{"formula": "amorphous InGaZnO4 surface with OH at an areal density of 6.9 nm⁻²", "case": "Al atom (in CH4AlO; bonded to O and C, and to 2 O of the surface) of the adsorbed product of the step O-AlMe2* + H2O → O-AlMe(OH)* + CH4 (earlier: AlMe3 monomer binds at O-H and loses Me as CH4), coverage 0.86 per nm²", "xc": "HSE06 ΔSCF on r2SCAN+rVV10 geometries", "remark": "its lab check passed, but had no case like this; one small patch, and a learned potential made the glass; the surface is metastable, as it has a lower form; its calibration, in a metal, may not carry over; the product may have lower forms", "Al 2p3/2 XPS peak position on a binding-energy scale zeroed at the adsorbate-free surface's vacuum level and calibrated with one measured line [eV]": 77.87}
{"formula": "SiMe3(OEt) adsorbed on amorphous SiO2 with 2.1 OSiMe3 and 2.1 OH per nm²", "case": "coverage 0.69 per nm², intact", "xc": "r2SCAN+rVV10", "remark": "one small patch, and a learned potential made the glass; the surface is metastable, as it has a lower form", "O-H(surf)···O hydrogen bond length (shortest, H···O) [angstrom]": 1.69, "largest Si-O bond length change upon adsorption [angstrom]": 0.025, "largest C-O bond length change upon adsorption [angstrom]": 0.015, "largest Si-C bond length change upon adsorption [angstrom]": -0.010}
{"formula": "zinc blende AlN", "case": "stress-free", "xc": "DFT (r2SCAN)", "remark": "the same calculation in HSE06 missed its lab check", "calculated energy gap [eV]": 3.94}
{"formula": "SiF2 adsorbed on bare Ru(0001)", "case": "coverage 0.99 per nm², intact", "xc": "rev-vdW-DF2", "remark": "the same calculation in r2SCAN+rVV10 missed its lab check", "adsorbate binding energy Eb (more negative = stronger binding) [eV]": -2.76}
{"formula": "H-covered Si(001)-2×1, strained by −3.0% in its plane", "case": "reaction Ge2H6(g) + H* → GeH3* + GeH4(g) (exchange with a surface group; the two bonds swap partners) at a surface Si atom, 2.22 nm² cell", "xc": "HSE06-D3(BJ)//r2SCAN+rVV10", "remark": "not checked against measurements; a lower path may exist", "energy barrier measured from the adsorbed state [eV]": 2.72, "energy of the transition state above the separated reactants [eV]": 2.23, "reverse reaction barrier relative to the adsorbed product state [eV]": 2.74, "Ea,overall incl. desorption (largest energy increase from any state to a later one) [eV]": 2.72}
{"formula": "isolated neutral Al–K diatomic system", "case": "lowest electronic state found, spin-unrestricted", "xc": "scalar-relativistic r2SCAN", "mean-square total spin ⟨S²⟩ at a distance of 0.4 Å": 2.01, "mean-square total spin ⟨S²⟩ at a distance of 0.45 Å": 2.00, "mean-square total spin ⟨S²⟩ at a distance of 0.5 Å": 1.00, "mean-square total spin ⟨S²⟩ at a distance of 0.6 Å": 1.00, "mean-square total spin ⟨S²⟩ at a distance of 0.7 Å": 1.00, "mean-square total spin ⟨S²⟩ at a distance of 0.8 Å": 1.00}
{"formula": "freestanding (111)-oriented HfO2 thin film 4 cation layers thick, cut from the ferroelectric orthorhombic Pca2_1 phase", "case": "polar axis c, 1×2 cell, with 1 × (O²⁻ added on the positive face and O²⁻ taken off on the negative face) per 90 Å² cell", "xc": "r2SCAN+rVV10", "remark": "not checked against measurements", "effective coordination number (ECN) in cation layer 1, counting from the positively polarised face": 5.5, "effective coordination number (ECN) in cation layer 2, counting from the positively polarised face": 6.8, "effective coordination number (ECN) in cation layer 3, counting from the positively polarised face": 6.8, "effective coordination number (ECN) in cation layer 4, counting from the positively polarised face": 5.6}
{"formula": "wurtzite ZnO with Mg on 16.7% of the cation sites", "case": "(0001) film at +3% biaxial strain, one quasi-random Zn40Mg8O48 cell, uniform polarization reversal through the layered hexagonal structure", "xc": "r2SCAN+rVV10", "remark": "this method missed its lab check; real films switch at far lower fields", "Ec (intrinsic, max. path slope, forward) [MV/cm]": 12.0, "theoretical intrinsic coercivity from the steepest slope of the polarization-reversal path, backward [MV/cm]": 12.0}
{"formula": "1T-ZrS2 monolayer, free-standing, with one top-side S point vacancy and one Hf atom", "xc": "RPBE on r2SCAN+rVV10 geometries", "remark": "the same calculation in r2SCAN+rVV10 missed its lab check; a lower state that displaces an atom of the sheet isn't counted; a site away from the opening is lower", "E_ads at the most favorable site, referenced to the isolated atom, positive for binding [eV]": 5.03, "energy at the most stable site relative to an adatom on the pristine sheet [eV]": -0.06}
{"formula": "(2 2 3) iridium surface", "sg": "Fm-3m", "case": "unreconstructed, vicinal to (111)", "xc": "LDA on rescaled PBEsol geometries", "remark": "not checked against measurements", "vacuum work function [eV]": 5.70, "expt.": "Ir (fcc, Fm-3m): work function = 5.3 eV (polycrystal)"}
{"formula": "the Σ73 (11 -3 4)[11-2] symmetric tilt grain boundary in bcc Mo", "xc": "DFT (PBEsol)", "remark": "not checked against measurements", "separation work [J/m2]": 4.82}
{"formula": "Hf0.5Zr0.5O2 (polar orthorhombic, No. 29) doped with La on 6.25% of cation sites and F on 3.12% of anion sites", "case": "stress-free, one quasi-random Hf15Zr15La2O62F2 cell", "xc": "DFT (PBEsol)", "average low-frequency dielectric constant at constant strain": 24.9, "static dielectric constant along the long a axis at fixed strain": 21.4, "clamped static relative permittivity along b": 27.2, "static dielectric tensor component ε33 at fixed strain, with 3 along the polar axis c": 26.3}